Relaxed structures from a DFT study of Cl substituting for Mo at the coincidence interface of tetragonal MoSi2(110) with TiN(001)

They can include metastable forms and reference structures, such as a clean host or a free molecule. Learned potentials proposed many of the starting structures, and made any amorphous part.

A slab (ClMo35N48Si72Ti48), relaxed in r2SCAN with the first 42 atoms held:
204
Lattice="9.0347 0 0 -2.2909 11.755 0 0 0 33.37" pbc="T T F"
N 0.235 2.967 12.846
N 6.382 5.885 12.843
N 3.549 8.816 12.843
N 0.661 11.734 12.846
Ti 1.741 4.432 12.917
N 0.354 5.9 12.868
N 3.402 5.889 12.88
Ti 1.939 7.334 12.92
Ti -1.043 7.367 12.92
N 0.542 8.801 12.868
N 6.528 8.812 12.88
Ti -0.845 10.269 12.917
Ti 4.832 4.366 12.992
Ti 7.868 4.489 12.969
Ti 2.062 10.212 12.969
Ti 5.098 10.335 12.992
Ti 4.453 1.366 13.128
Ti 7.769 1.58 13.128
N 3.169 2.985 13.073
N 6.285 2.974 13.062
N -2.274 11.716 13.073
N 3.646 11.727 13.062
Ti 4.965 7.35 13.192
Ti 1.593 1.473 13.319
Si 2.808 0.728 15.532
Si 0.379 2.218 15.532
Mo 2.753 3.388 15.46
Mo 7.155 3.435 15.546
Si 0.463 4.778 15.491
Si 2.681 6.053 15.543
Si 7.25 8.648 15.543
Si 0.433 9.923 15.491
Mo -1.858 11.313 15.46
Mo 2.775 11.266 15.546
Si 4.943 4.86 15.604
Si 7.207 6.079 15.554
Si 2.724 8.622 15.554
Si 4.988 9.841 15.604
Si 7.232 0.849 15.675
Si 4.99 2.097 15.675
Mo 0.448 7.35 15.706
Mo 4.965 7.35 15.801
Cl 0.363 5.882 4.093
Ti 0.355 5.869 6.439
N 1.594 1.473 6.533
N 4.966 7.353 6.505
N -0.881 10.293 6.545
N 2.135 10.294 6.538
N 4.61 1.474 6.57
N 7.612 1.473 6.571
N 1.785 4.399 6.594
N 4.786 4.404 6.555
N 7.784 4.397 6.57
N -1.07 7.359 6.585
N 1.967 7.364 6.568
N 5.143 10.297 6.555
Ti -0.002 0.01 6.732
Ti 3.008 0.009 6.715
Ti 6.023 0.009 6.739
Ti 0.181 2.942 6.709
Ti 3.193 2.936 6.737
Ti 6.195 2.936 6.739
Ti 3.371 5.879 6.689
Ti 6.382 5.878 6.685
Ti 0.538 8.823 6.684
Ti 3.555 8.827 6.693
Ti 6.551 8.825 6.699
N 0.357 5.879 8.637
N 0.001 0.013 8.73
N 3.005 0.002 8.704
N 6.019 0.007 8.742
Ti 1.598 1.477 8.711
N 0.179 2.942 8.7
N 3.186 2.941 8.731
N 6.207 2.945 8.739
Ti 1.768 4.431 8.73
Ti 4.785 4.406 8.744
Ti 7.819 4.431 8.712
N 3.377 5.881 8.681
N 6.378 5.879 8.677
Ti -1.041 7.339 8.71
Ti 1.927 7.32 8.71
Ti 4.968 7.354 8.669
N 0.538 8.823 8.662
N 3.548 8.819 8.679
N 6.557 8.819 8.684
Ti -0.893 10.284 8.735
Ti 2.14 10.296 8.714
Ti 5.145 10.3 8.749
Ti 4.611 1.47 8.766
Ti 7.607 1.472 8.762
Ti 0.011 0.031 10.842
Ti 3.002 0.033 10.815
Ti 0.185 2.915 10.815
Ti 3.176 2.917 10.847
Ti 0.356 5.874 10.803
Ti 3.423 5.91 10.817
Ti 6.372 5.891 10.81
N 1.952 7.343 10.836
N -1.057 7.357 10.836
N 4.965 7.351 10.837
Ti 0.541 8.826 10.779
Ti 3.558 8.809 10.814
Ti 6.506 8.791 10.824
Ti 5.998 0.011 10.873
N 1.593 1.474 10.879
N 4.605 1.48 10.939
N 7.617 1.468 10.937
Ti 6.224 2.937 10.877
N 1.786 4.415 10.851
N 4.79 4.395 10.89
N 7.804 4.411 10.864
N -0.892 10.287 10.852
N 2.129 10.291 10.864
N 5.141 10.306 10.892
Si 6.106 0.144 17.829
Si 1.582 0.163 17.77
Mo 3.841 1.458 17.797
Mo 8.382 1.486 17.798
Si 1.605 2.782 17.771
Si 6.116 2.802 17.83
Si -0.691 4.096 17.778
Si 3.816 4.072 17.779
Mo 1.577 5.361 17.828
Si -0.675 6.698 17.824
Si 1.571 8.002 17.824
Mo -0.682 9.341 17.828
Si 1.587 10.605 17.779
Si 6.115 10.627 17.778
Mo 6.102 5.362 17.859
Si 3.818 6.699 17.87
Si 6.111 8 17.871
Mo 3.829 9.338 17.861
Si 2.731 0.822 20.085
Si 7.256 0.829 20.083
Si 0.456 2.124 20.082
Si 4.966 2.117 20.086
Mo 2.72 3.417 20.067
Mo 7.241 3.423 20.083
Si 0.464 4.74 20.081
Si 4.977 4.741 20.079
Si 2.69 6.03 20.096
Si 7.218 6.038 20.091
Mo 4.965 7.348 20.105
Mo 0.447 7.353 20.086
Si 2.715 8.661 20.092
Si 7.24 8.666 20.095
Si 0.435 9.959 20.079
Si 4.955 9.959 20.081
Mo -1.82 11.279 20.073
Mo 2.692 11.278 20.082
Si 1.589 0.159 22.345
Si 6.106 0.164 22.345
Mo 3.848 1.48 22.349
Mo 8.369 1.473 22.339
Si 1.594 2.788 22.338
Si 6.119 2.786 22.345
Si 3.832 4.083 22.339
Mo 1.582 5.387 22.333
Mo 6.1 5.387 22.345
Si -0.667 6.694 22.345
Si 1.573 7.993 22.345
Mo 3.835 9.31 22.343
Si 1.579 10.623 22.347
Si 6.099 10.619 22.345
Si -0.673 4.081 22.365
Si 3.838 6.697 22.371
Si 6.083 7.996 22.354
Mo -0.68 9.303 22.352
Si 2.747 0.824 24.633
Si 7.266 0.827 24.627
Si 0.451 2.109 24.612
Si 4.974 2.115 24.636
Mo 2.717 3.432 24.584
Mo 7.259 3.439 24.61
Si 4.989 4.743 24.611
Si 7.212 6.036 24.612
Mo 0.449 7.348 24.586
Mo 4.943 7.341 24.612
Si 2.717 8.672 24.614
Si 7.229 8.666 24.639
Si 0.422 9.957 24.636
Si 4.938 9.955 24.628
Mo -1.823 11.264 24.585
Mo 2.701 11.272 24.585
Si 0.5 4.759 24.677
Si 2.666 6.019 24.677
Si 6.089 0.151 26.849
Mo 3.849 1.501 26.781
Mo 8.38 1.455 26.777
Si 1.618 2.725 26.819
Si 3.851 4.078 26.809
Mo 6.101 5.389 26.762
Si -0.686 6.703 26.811
Si 1.55 8.055 26.821
Mo -0.682 9.28 26.783
Mo 3.822 9.326 26.778
Si 1.568 0.137 26.877
Si 6.155 2.815 26.899
Si -0.704 4.072 26.883
Si 3.87 6.708 26.884
Si 6.047 7.965 26.902
Si 1.6 10.645 26.877
Si 6.114 10.631 26.85

A slab (ClMo35N48Si72Ti48), relaxed in r2SCAN with the first 42 atoms held:
204
Lattice="9.0347 0 0 -2.2909 11.755 0 0 0 33.37" pbc="T T F"
N 0.235 2.967 12.846
N 6.382 5.885 12.843
N 3.549 8.816 12.843
N 0.661 11.734 12.846
Ti 1.741 4.432 12.917
N 0.354 5.9 12.868
N 3.402 5.889 12.88
Ti 1.939 7.334 12.92
Ti -1.043 7.367 12.92
N 0.542 8.801 12.868
N 6.528 8.812 12.88
Ti -0.845 10.269 12.917
Ti 4.832 4.366 12.992
Ti 7.868 4.489 12.969
Ti 2.062 10.212 12.969
Ti 5.098 10.335 12.992
Ti 4.453 1.366 13.128
Ti 7.769 1.58 13.128
N 3.169 2.985 13.073
N 6.285 2.974 13.062
N -2.274 11.716 13.073
N 3.646 11.727 13.062
Ti 4.965 7.35 13.192
Ti 1.593 1.473 13.319
Si 2.808 0.728 15.532
Si 0.379 2.218 15.532
Mo 2.753 3.388 15.46
Mo 7.155 3.435 15.546
Si 0.463 4.778 15.491
Si 2.681 6.053 15.543
Si 7.25 8.648 15.543
Si 0.433 9.923 15.491
Mo -1.858 11.313 15.46
Mo 2.775 11.266 15.546
Si 4.943 4.86 15.604
Si 7.207 6.079 15.554
Si 2.724 8.622 15.554
Si 4.988 9.841 15.604
Si 7.232 0.849 15.675
Si 4.99 2.097 15.675
Mo 0.448 7.35 15.706
Mo 4.965 7.35 15.801
N 1.593 1.473 6.527
N 1.776 4.408 6.538
N 4.787 4.405 6.546
N 7.796 4.406 6.53
N -1.058 7.349 6.527
N 1.954 7.351 6.526
N 4.965 7.35 6.495
N -0.88 10.293 6.538
N 2.135 10.295 6.53
N 5.143 10.296 6.546
N 4.609 1.474 6.563
N 7.612 1.472 6.563
Ti 3.01 0.012 6.715
Ti 6.024 0.009 6.737
Ti 9.03 0.006 6.733
Ti 0.177 2.934 6.715
Ti 3.191 2.939 6.733
Ti 6.198 2.937 6.737
Ti 0.357 5.872 6.689
Ti 3.376 5.879 6.695
Ti 6.377 5.875 6.691
Ti 0.539 8.828 6.689
Ti 3.553 8.826 6.691
Ti 6.555 8.822 6.695
N -0.002 0.009 8.731
N 3.007 0.005 8.704
N 6.019 0.007 8.741
Ti 1.593 1.473 8.709
N 0.179 2.941 8.704
N 3.188 2.937 8.731
N 6.203 2.939 8.74
Ti 1.784 4.413 8.734
Ti 4.787 4.408 8.746
Ti 7.793 4.405 8.713
N 0.357 5.878 8.665
N 3.376 5.879 8.685
N 6.379 5.879 8.68
Ti 1.952 7.344 8.713
Ti -1.056 7.357 8.713
Ti 4.965 7.35 8.668
N 0.538 8.823 8.665
N 3.552 8.822 8.68
N 6.554 8.821 8.685
Ti -0.888 10.287 8.734
Ti 2.138 10.295 8.713
Ti 5.143 10.293 8.745
Ti 4.612 1.474 8.763
Ti 7.61 1.471 8.763
Ti 0.01 0.03 10.844
Ti 3.003 0.033 10.815
Ti 0.184 2.913 10.815
Ti 3.177 2.916 10.843
Ti 0.354 5.873 10.782
Ti 3.424 5.909 10.82
Ti 6.372 5.891 10.813
N 1.954 7.344 10.835
N -1.058 7.357 10.835
N 4.965 7.35 10.835
Ti 0.542 8.827 10.783
Ti 3.558 8.809 10.813
Ti 6.507 8.791 10.821
Ti 5.998 0.01 10.877
N 1.593 1.473 10.878
N 4.605 1.479 10.937
N 7.617 1.467 10.937
Ti 6.224 2.936 10.877
N 1.788 4.414 10.852
N 4.79 4.394 10.89
N 7.801 4.409 10.863
N -0.892 10.286 10.852
N 2.129 10.291 10.863
N 5.141 10.307 10.89
Si 6.105 0.144 17.828
Si 1.581 0.163 17.768
Mo 3.839 1.459 17.797
Mo 8.381 1.486 17.798
Si 1.605 2.783 17.769
Si 6.115 2.802 17.828
Si -0.694 4.096 17.779
Si 3.815 4.073 17.778
Mo 1.575 5.362 17.83
Si -0.675 6.699 17.822
Si 1.571 8.002 17.822
Mo -0.681 9.34 17.831
Si 1.587 10.605 17.779
Si 6.115 10.628 17.78
Mo 6.1 5.363 17.862
Si 3.818 6.701 17.869
Si 6.11 8.002 17.869
Mo 3.829 9.338 17.861
Si 2.732 0.822 20.089
Si 7.253 0.83 20.08
Si 0.456 2.125 20.075
Si 4.962 2.114 20.088
Mo 2.715 3.422 20.071
Mo 7.237 3.418 20.084
Si 0.462 4.737 20.078
Si 4.976 4.742 20.079
Si 2.691 6.031 20.093
Si 7.215 6.039 20.091
Mo 0.447 7.352 20.094
Mo 4.963 7.353 20.107
Si 2.713 8.664 20.096
Si 7.238 8.669 20.088
Si 0.433 9.962 20.076
Si 4.951 9.961 20.084
Mo -1.821 11.281 20.079
Mo 2.691 11.276 20.078
Si 6.093 0.165 22.338
Mo 3.852 1.467 22.343
Mo 8.367 1.47 22.342
Si 1.601 2.777 22.337
Si -0.686 4.079 22.345
Si 3.837 4.074 22.337
Mo 1.584 5.38 22.35
Mo 6.1 5.386 22.339
Si -0.67 6.696 22.346
Mo -0.686 9.315 22.346
Si 1.579 10.631 22.341
Si 6.099 10.622 22.345
Si 1.595 0.169 22.368
Si 6.101 2.786 22.36
Si 3.845 6.703 22.352
Si 1.568 7.994 22.355
Si 6.081 8.002 22.351
Mo 3.821 9.329 22.363
Si 7.284 0.854 24.552
Si 0.45 2.126 24.609
Mo 2.716 3.432 24.578
Mo 7.212 3.432 24.605
Si 0.461 4.744 24.638
Si 4.982 4.755 24.607
Si 2.688 6.033 24.635
Si 7.206 6.039 24.619
Mo 0.445 7.342 24.589
Mo 4.969 7.351 24.58
Si 2.728 8.647 24.647
Si 7.236 8.656 24.626
Si 0.403 9.931 24.584
Si 4.959 9.94 24.65
Mo -1.806 11.274 24.615
Si 2.762 0.848 24.697
Si 4.935 2.117 24.685
Mo 2.68 11.282 24.657
Si 6.307 0.18 26.671
Mo 8.372 1.48 26.757
Si 1.613 2.754 26.801
Si 3.836 4.118 26.818
Mo 1.589 5.339 26.782
Mo 6.092 5.419 26.763
Si 6.056 7.981 26.847
Mo -0.693 9.281 26.775
Mo 3.835 9.303 26.801
Si 1.491 10.479 26.799
Si 1.552 0.15 26.893
Si 6.15 2.825 26.897
Si -0.718 4.055 26.902
Si -0.66 6.696 26.856
Si 3.862 6.711 26.87
Si 1.539 7.931 26.878
Si 6.149 10.618 26.932
Cl 2.599 10.716 28.773

A slab (ClMo35N48Si72Ti48), relaxed in r2SCAN with the first 42 atoms held:
204
Lattice="9.0347 0 0 -2.2909 11.755 0 0 0 33.37" pbc="T T F"
N 0.235 2.967 12.846
N 6.382 5.885 12.843
N 3.549 8.816 12.843
N 0.661 11.734 12.846
Ti 1.741 4.432 12.917
N 0.354 5.9 12.868
N 3.402 5.889 12.88
Ti 1.939 7.334 12.92
Ti -1.043 7.367 12.92
N 0.542 8.801 12.868
N 6.528 8.812 12.88
Ti -0.845 10.269 12.917
Ti 4.832 4.366 12.992
Ti 7.868 4.489 12.969
Ti 2.062 10.212 12.969
Ti 5.098 10.335 12.992
Ti 4.453 1.366 13.128
Ti 7.769 1.58 13.128
N 3.169 2.985 13.073
N 6.285 2.974 13.062
N -2.274 11.716 13.073
N 3.646 11.727 13.062
Ti 4.965 7.35 13.192
Ti 1.593 1.473 13.319
Si 2.808 0.728 15.532
Si 0.379 2.218 15.532
Mo 2.753 3.388 15.46
Mo 7.155 3.435 15.546
Si 0.463 4.778 15.491
Si 2.681 6.053 15.543
Si 7.25 8.648 15.543
Si 0.433 9.923 15.491
Mo -1.858 11.313 15.46
Mo 2.775 11.266 15.546
Si 4.943 4.86 15.604
Si 7.207 6.079 15.554
Si 2.724 8.622 15.554
Si 4.988 9.841 15.604
Si 7.232 0.849 15.675
Si 4.99 2.097 15.675
Mo 0.448 7.35 15.706
Mo 4.965 7.35 15.801
N 1.593 1.473 6.526
N 1.776 4.408 6.538
N 4.787 4.405 6.546
N 7.796 4.406 6.53
N -1.059 7.349 6.527
N 1.954 7.352 6.527
N 4.965 7.35 6.495
N -0.881 10.293 6.538
N 2.135 10.295 6.53
N 5.143 10.296 6.546
N 4.609 1.474 6.563
N 7.612 1.472 6.563
Ti 3.01 0.012 6.715
Ti 6.024 0.009 6.737
Ti 9.03 0.007 6.733
Ti 0.177 2.934 6.715
Ti 3.191 2.939 6.733
Ti 6.198 2.937 6.737
Ti 0.357 5.873 6.689
Ti 3.375 5.879 6.695
Ti 6.377 5.875 6.691
Ti 0.539 8.828 6.689
Ti 3.553 8.826 6.691
Ti 6.555 8.822 6.695
N -0.002 0.009 8.731
N 3.007 0.005 8.704
N 6.019 0.007 8.74
Ti 1.593 1.473 8.709
N 0.179 2.941 8.704
N 3.188 2.937 8.731
N 6.202 2.939 8.74
Ti 1.784 4.413 8.734
Ti 4.787 4.408 8.746
Ti 7.793 4.405 8.714
N 0.357 5.878 8.665
N 3.376 5.879 8.685
N 6.379 5.879 8.68
Ti 1.952 7.344 8.714
Ti -1.057 7.357 8.714
Ti 4.965 7.351 8.668
N 0.538 8.823 8.665
N 3.551 8.822 8.68
N 6.554 8.821 8.685
Ti -0.888 10.287 8.734
Ti 2.138 10.296 8.713
Ti 5.143 10.293 8.745
Ti 4.612 1.474 8.763
Ti 7.609 1.471 8.763
Ti 0.01 0.03 10.844
Ti 3.003 0.033 10.815
Ti 0.184 2.913 10.815
Ti 3.177 2.916 10.844
Ti 0.354 5.874 10.782
Ti 3.423 5.909 10.82
Ti 6.372 5.891 10.813
N 1.954 7.344 10.836
N -1.058 7.357 10.836
N 4.965 7.35 10.835
Ti 0.542 8.827 10.782
Ti 3.558 8.809 10.813
Ti 6.507 8.792 10.821
Ti 5.998 0.01 10.877
N 1.593 1.473 10.878
N 4.605 1.479 10.937
N 7.617 1.467 10.937
Ti 6.223 2.936 10.877
N 1.788 4.414 10.852
N 4.79 4.394 10.89
N 7.801 4.409 10.863
N -0.892 10.286 10.852
N 2.129 10.291 10.863
N 5.141 10.307 10.89
Si 6.105 0.143 17.827
Si 1.582 0.163 17.768
Mo 3.841 1.458 17.796
Mo 8.382 1.486 17.797
Si 1.605 2.783 17.77
Si 6.117 2.803 17.829
Si -0.691 4.097 17.778
Si 3.816 4.074 17.779
Mo 1.577 5.362 17.829
Si -0.675 6.699 17.825
Si 1.571 8.001 17.825
Mo -0.682 9.34 17.828
Si 1.587 10.604 17.778
Si 6.115 10.626 17.777
Mo 6.102 5.363 17.861
Si 3.818 6.699 17.872
Si 6.111 8 17.872
Mo 3.828 9.337 17.861
Si 2.73 0.821 20.081
Si 7.255 0.829 20.077
Si 0.457 2.126 20.077
Si 4.966 2.118 20.081
Mo 2.719 3.419 20.066
Mo 7.241 3.426 20.081
Si 0.466 4.742 20.085
Si 4.977 4.743 20.08
Si 2.689 6.031 20.102
Si 7.22 6.04 20.094
Mo 4.964 7.349 20.11
Mo 0.447 7.354 20.091
Si 2.713 8.659 20.096
Si 7.24 8.666 20.097
Si 0.434 9.957 20.078
Si 4.954 9.957 20.079
Mo -1.821 11.276 20.072
Mo 2.691 11.276 20.079
Si 1.588 0.161 22.337
Si 6.104 0.166 22.335
Mo 3.846 1.479 22.338
Mo 8.368 1.471 22.327
Si 1.593 2.789 22.332
Si 6.116 2.785 22.334
Si 3.831 4.086 22.337
Mo 1.58 5.392 22.344
Mo 6.103 5.393 22.349
Mo 3.833 9.308 22.347
Si 1.578 10.624 22.341
Si 6.098 10.618 22.341
Si -0.669 4.082 22.365
Si -0.66 6.698 22.357
Si 3.838 6.694 22.38
Si 1.566 7.987 22.363
Si 6.086 7.995 22.359
Mo -0.679 9.3 22.358
Si 2.74 0.832 24.625
Si 7.259 0.823 24.605
Si 0.446 2.11 24.592
Si 4.967 2.12 24.619
Mo 2.717 3.429 24.567
Mo 7.244 3.426 24.581
Si 4.987 4.74 24.603
Si 7.222 6.022 24.618
Mo 0.451 7.337 24.647
Mo 4.954 7.344 24.624
Si 2.735 8.675 24.6
Si 7.227 8.669 24.648
Si 0.427 9.971 24.625
Si 4.94 9.96 24.627
Mo -1.822 11.268 24.576
Mo 2.7 11.28 24.576
Si 0.493 4.756 24.713
Si 2.667 6.019 24.716
Si 6.087 0.166 26.84
Mo 8.36 1.449 26.753
Mo 3.833 1.537 26.769
Si 1.582 2.772 26.792
Si 3.803 4.129 26.795
Mo 6.117 5.37 26.755
Si 1.564 8.257 26.774
Mo 3.813 9.331 26.785
Mo -0.696 9.357 26.769
Si 6.108 10.652 26.849
Si 1.544 0.187 26.867
Si 6.133 2.799 26.869
Si -0.753 4.015 26.852
Si 3.877 6.702 26.883
Si 6.044 7.977 26.917
Si 1.59 10.734 26.877
Si -0.766 6.765 26.969
Cl 0.022 6.507 28.968

A slab (ClMo35N48Si72Ti48), relaxed in r2SCAN with the first 42 atoms held:
204
Lattice="9.0347 0 0 -2.2909 11.755 0 0 0 33.37" pbc="T T F"
N 0.235 2.967 12.846
N 6.382 5.885 12.843
N 3.549 8.816 12.843
N 0.661 11.734 12.846
Ti 1.741 4.432 12.917
N 0.354 5.9 12.868
N 3.402 5.889 12.88
Ti 1.939 7.334 12.92
Ti -1.043 7.367 12.92
N 0.542 8.801 12.868
N 6.528 8.812 12.88
Ti -0.845 10.269 12.917
Ti 4.832 4.366 12.992
Ti 7.868 4.489 12.969
Ti 2.062 10.212 12.969
Ti 5.098 10.335 12.992
Ti 4.453 1.366 13.128
Ti 7.769 1.58 13.128
N 3.169 2.985 13.073
N 6.285 2.974 13.062
N -2.274 11.716 13.073
N 3.646 11.727 13.062
Ti 4.965 7.35 13.192
Ti 1.593 1.473 13.319
Si 2.808 0.728 15.532
Si 0.379 2.218 15.532
Mo 2.753 3.388 15.46
Mo 7.155 3.435 15.546
Si 0.463 4.778 15.491
Si 2.681 6.053 15.543
Si 7.25 8.648 15.543
Si 0.433 9.923 15.491
Mo -1.858 11.313 15.46
Mo 2.775 11.266 15.546
Si 4.943 4.86 15.604
Si 7.207 6.079 15.554
Si 2.724 8.622 15.554
Si 4.988 9.841 15.604
Si 7.232 0.849 15.675
Si 4.99 2.097 15.675
Mo 0.448 7.35 15.706
Mo 4.965 7.35 15.801
N 1.593 1.473 6.526
N 1.776 4.408 6.538
N 4.787 4.405 6.546
N 7.796 4.406 6.53
N -1.058 7.349 6.527
N 1.954 7.352 6.527
N 4.965 7.351 6.494
N -0.88 10.293 6.538
N 2.135 10.295 6.53
N 5.143 10.296 6.546
N 4.609 1.474 6.563
N 7.612 1.472 6.563
Ti 3.01 0.012 6.715
Ti 6.024 0.009 6.737
Ti 9.03 0.007 6.733
Ti 0.177 2.934 6.715
Ti 3.191 2.939 6.733
Ti 6.198 2.937 6.737
Ti 0.357 5.873 6.689
Ti 3.376 5.879 6.695
Ti 6.377 5.875 6.691
Ti 0.539 8.828 6.689
Ti 3.553 8.826 6.691
Ti 6.555 8.822 6.695
N -0.002 0.009 8.731
N 3.007 0.005 8.704
N 6.019 0.007 8.741
Ti 1.593 1.473 8.709
N 0.179 2.941 8.704
N 3.188 2.937 8.731
N 6.202 2.939 8.74
Ti 1.784 4.413 8.734
Ti 4.787 4.408 8.746
Ti 7.793 4.405 8.713
N 0.357 5.878 8.665
N 3.376 5.879 8.685
N 6.379 5.879 8.68
Ti 1.952 7.344 8.714
Ti -1.057 7.357 8.713
Ti 4.965 7.351 8.668
N 0.538 8.823 8.665
N 3.552 8.822 8.68
N 6.554 8.821 8.685
Ti -0.888 10.287 8.734
Ti 2.138 10.295 8.713
Ti 5.143 10.293 8.745
Ti 4.612 1.475 8.762
Ti 7.61 1.471 8.763
Ti 0.01 0.03 10.844
Ti 3.003 0.033 10.815
Ti 0.184 2.913 10.815
Ti 3.177 2.916 10.844
Ti 0.354 5.874 10.782
Ti 3.424 5.909 10.82
Ti 6.372 5.891 10.813
N 1.954 7.344 10.836
N -1.058 7.357 10.836
N 4.965 7.35 10.835
Ti 0.542 8.827 10.782
Ti 3.558 8.81 10.813
Ti 6.507 8.792 10.821
Ti 5.998 0.01 10.877
N 1.593 1.473 10.878
N 4.605 1.479 10.937
N 7.617 1.467 10.937
Ti 6.224 2.936 10.877
N 1.788 4.414 10.852
N 4.79 4.394 10.89
N 7.801 4.409 10.863
N -0.892 10.287 10.852
N 2.129 10.292 10.863
N 5.14 10.307 10.89
Si 6.106 0.144 17.83
Si 1.581 0.163 17.769
Mo 3.84 1.46 17.795
Mo 8.381 1.487 17.797
Si 1.605 2.783 17.771
Si 6.116 2.803 17.828
Si -0.692 4.096 17.781
Si 3.816 4.074 17.781
Mo 1.575 5.362 17.828
Si -0.676 6.698 17.824
Si 1.571 8.001 17.824
Mo -0.681 9.339 17.829
Si 1.588 10.605 17.78
Si 6.114 10.628 17.779
Mo 6.101 5.363 17.861
Si 3.818 6.7 17.871
Si 6.111 8.001 17.871
Mo 3.829 9.338 17.86
Si 2.733 0.822 20.083
Si 7.255 0.83 20.085
Si 0.455 2.125 20.082
Si 4.967 2.116 20.079
Mo 2.716 3.425 20.066
Mo 7.237 3.421 20.084
Si 0.461 4.737 20.081
Si 4.977 4.741 20.084
Si 2.692 6.03 20.096
Si 7.216 6.039 20.096
Mo 0.448 7.347 20.092
Mo 4.964 7.351 20.106
Si 2.713 8.663 20.094
Si 7.238 8.669 20.093
Si 0.433 9.96 20.075
Si 4.954 9.963 20.087
Mo -1.822 11.281 20.072
Mo 2.693 11.278 20.075
Si 1.588 0.162 22.338
Si 6.106 0.171 22.343
Mo 3.847 1.474 22.325
Mo 8.369 1.479 22.343
Si 1.598 2.78 22.34
Si 3.838 4.071 22.342
Mo 6.099 5.382 22.348
Mo -0.684 9.31 22.337
Mo 3.825 9.32 22.349
Si 1.572 10.623 22.337
Si 6.108 2.779 22.37
Si -0.686 4.073 22.352
Mo 1.583 5.378 22.354
Si -0.673 6.698 22.356
Si 3.844 6.703 22.354
Si 1.562 7.999 22.352
Si 6.083 8.002 22.354
Si 6.104 10.628 22.369
Si 2.752 0.832 24.565
Si 7.272 0.822 24.634
Si 0.479 2.085 24.627
Mo 2.721 3.423 24.602
Mo 7.21 3.418 24.621
Si 4.981 4.742 24.623
Si 0.452 4.754 24.634
Si 2.685 6.043 24.631
Si 7.199 6.037 24.64
Mo 4.967 7.346 24.587
Mo 0.437 7.357 24.585
Si 2.72 8.664 24.625
Si 7.242 8.673 24.634
Si 0.408 9.984 24.621
Si 4.948 9.953 24.613
Mo -1.821 11.263 24.579
Mo 2.687 11.275 24.582
Si 4.931 2.092 24.687
Si 6.044 0.214 26.822
Mo 8.459 1.483 26.777
Si 1.525 2.913 26.826
Si 3.758 4.167 26.841
Mo 1.554 5.423 26.775
Mo 6.065 5.38 26.789
Mo -0.649 9.342 26.787
Mo 3.841 9.337 26.766
Si 1.631 10.502 26.806
Si 6.192 2.749 26.913
Si -0.724 4.083 26.898
Si -0.682 6.75 26.853
Si 3.849 6.738 26.865
Si 1.561 7.987 26.87
Si 6.063 7.972 26.852
Si 6.084 10.636 26.869
Si -1.017 11.719 27.628
Cl 1.891 0.297 29.62
